DFT results

TaNbBi2O10 (Amm2, No. 38) | DFT-r2SCAN | electron effective mass m*: 0.94 m_0
YSc6InN8 (Cmmm, No. 65) | DFT-HSE06 | length of lattice vector a: 6.444 Å | b: 9.148 Å | unit-cell edge length c: 6.447 Å | density: 5.116 g/cm3 | mean NN distance: 2.245 Å
SrO2 (Immm, No. 71), uniaxial [100] strain of +1% | DD-r²SCANH | calculated lowest direct bandgap: 6.168 eV
Cu3Si (Pm-3m, No. 221) | DFT-r2SCAN | density: 7.808 g/cm3 | mean NN distance: 2.543 Å | length of lattice vector a: 3.596 Å | minimum distance from Cu to any other atom: 2.543 Å
MoCu2 (I4/mmm, No. 139), lattice parameters set to NbCu2 values | DFT-PBEsol | resistivity–mean free path product in the basal plane: 5.904 10⁻¹⁶ Ω m² | product of resistivity and electron mean free path along the c direction: 12.44 10⁻¹⁶ Ω m²
Ru7Pd (Im-3m, No. 229), lattice parameters set to Fe7Pd values | DFT-r2SCAN | DOS near E_F (about ±0.2 eV): 1.542 states/eV per atom
Ti2W4CN5 (P3m1, No. 156) | DFT-r2SCAN | DOS near E_F (about ±0.4 eV): 0.411 states/eV per atom
zinc-blende BP | DFT (LDA) | E_form: -0.5 eV/atom; vs experiment: formation enthalpy = -29 kcal/mol, or -0.629 eV/atom (cubic, 295 K, from violet phosphorus)